Simulation summary

Crystal; Symmetry; Theory; Result
Fe3Sb; P63/mmc; r2SCAN; "calculated density 8.36 g/cm3; energy above the convex hull of competing phases 79 meV atom⁻¹; cohesive energy Ec 4.05 eV/atom; density of states at the Fermi energy 0.46 per eV per atom"
GaB26As27; I-4m2; r2SCAN; "calculated density 5.22 g/cm3; energy above the convex hull of competing phases 43 meV atom⁻¹; cohesive energy Ec 4.56 eV/atom"
La2Ni3; R-3m; r2SCAN; "calculated density 6.64 g/cm3; energy above the convex hull of competing phases 73 meV atom⁻¹; cohesive energy Ec 4.56 eV/atom; density of states at the Fermi energy 0.79 per eV per atom"
MgN2Zr; I41/amd; PBEsol; "calculated density 5.28 g/cm3; energy above the convex hull of competing phases -77 meV atom⁻¹"
PdSnTe; Pbca; r2SCAN; "calculated density 8.14 g/cm3; energy above the convex hull of competing phases -56 meV atom⁻¹; cohesive energy Ec 3.64 eV/atom; density of states at the Fermi energy 0.16 per eV per atom"
NiPd2Sn6; P-3m1; r2SCAN; "calculated density 8.31 g/cm3; energy above the convex hull of competing phases 9 meV atom⁻¹; cohesive energy Ec 3.86 eV/atom; density of states at the Fermi energy 0.37 per eV per atom"
CdMg2Se2Te; Imm2; r2SCAN; "calculated density 4.23 g/cm3; energy above the convex hull of competing phases 53 meV atom⁻¹; cohesive energy Ec 3.09 eV/atom"
PtIn; P63/mmc; r2SCAN; "calculated density 12.66 g/cm3; energy above the convex hull of competing phases -34 meV atom⁻¹; cohesive energy Ec 4.67 eV/atom; density of states at the Fermi energy 0.30 per eV per atom"
SrIr2SiAs; P4/mmm; r2SCAN; "calculated density 10.05 g/cm3; energy above the convex hull of competing phases 30 meV atom⁻¹; cohesive energy Ec 5.55 eV/atom; density of states at the Fermi energy 0.35 per eV per atom"
AgRb2Te4V; Fddd; r2SCAN+rVV10; "calculated density 4.84 g/cm3; energy above the convex hull of competing phases 57 meV atom⁻¹; cohesive energy Ec 3.16 eV/atom"
Si4TaTi; F222; r2SCAN; "calculated density 6.64 g/cm3; energy above the convex hull of competing phases 14 meV atom⁻¹; density of states at the Fermi energy 0.23 per eV per atom"
Al2AuTe4; P-3m1; r2SCAN+rVV10; "calculated density 5.94 g/cm3; energy above the convex hull of competing phases 113 meV atom⁻¹; cohesive energy Ec 3.33 eV/atom; density of states at the Fermi energy 0.26 per eV per atom"